{"compound": "slab model of the orthorhombic Pca21 HfO2 (111) surface (free-standing, 5 cation layers)", "system": "polar c axis, F⁻ adsorption on the positive face and F-for-O substitution on the negative face, 2 of each per 45 Å² surface cell", "method": "r2SCAN+rVV10", "remark": "not checked against measurements", "effective coordination number CN_eff for cation plane 1, starting from the surface with positive polarization charge": 6.0, "effective coordination number CN_eff for cation plane 2, starting from the surface with positive polarization charge": 6.8, "effective coordination number CN_eff for cation plane 3, starting from the surface with positive polarization charge": 6.8, "effective coordination number CN_eff for cation plane 4, starting from the surface with positive polarization charge": 6.7, "effective coordination number CN_eff for cation plane 5, starting from the surface with positive polarization charge": 6.0}
{"compound": "free-standing (011) slab of antipolar orthorhombic (Pbca) ZrO2 with 8 cation layers", "system": "6 adsorbed H2O per face per 74 Å² surface unit cell, indices based on a 10.1 × 5.3 × 5.1 Å unit cell", "method": "r2SCAN+rVV10", "remark": "not checked against measurements", "layer-resolved ECoN averaged over both slab faces, cation layer 1 from the surface": 6.5, "layer-resolved ECoN averaged over both slab faces, cation layer 2 from the surface": 6.8, "layer-resolved ECoN averaged over both slab faces, cation layer 3 from the surface": 6.8, "layer-resolved ECoN averaged over both slab faces, cation layer 4 from the surface": 6.8}